Simulation summary

Within r²SCAN, ScPd₇ in Fm3̄m (elements: metals) is found to have a formation energy E_f of the most favorable swap defect between two different elements of 0.15 eV.